Computed values

- monoclinic Al2 Ca1 O6 Th1 (space group P21/m): DFT (r2SCAN) E_f -3.56 eV atom⁻¹
- Ba2ZnP2 (space group Ibam): r²SCAN+rVV10 E_f -1.11 eV atom⁻¹
- orthorhombic titanium dichloride oxide (space group Imm2): r²SCAN+rVV10 E_f -2.36 eV atom⁻¹
- Pb2CdO3 (space group P-3): r²SCAN+rVV10 E_f -1.15 eV atom⁻¹
- hexagonal C1 Pb1 Zr2 (space group P63/mmc): r²SCAN+rVV10 E_f -0.82 eV atom⁻¹
- tetragonal bismuth(III) oxychloride: DFT (r2SCAN) E_f -1.42 eV atom⁻¹ [measured: formation enthalpy -365.3 kJ/mol (E0_1 type, 298 K)]
- hexagonal Mo1 Ni1 P1 (space group P-62m): DFT (r2SCAN) E_f -0.58 eV atom⁻¹
- CaPdH (space group P4/mmm): DFT (r2SCAN) E_f -0.63 eV atom⁻¹
- hexagonal Nb6 Sn6 Th1 (space group P6/mmm): DFT (r2SCAN) E_f -0.35 eV atom⁻¹
- half-Heusler MnIrSb: DFT (r2SCAN) E_f -0.39 eV atom⁻¹
- monoclinic Si2 Y1 Zr1 (space group P21/m): DFT (r2SCAN) E_f -0.88 eV atom⁻¹
- rhombohedral Pd2 Sm1 Y2 (space group R-3): DFT (r2SCAN) E_f -0.71 eV atom⁻¹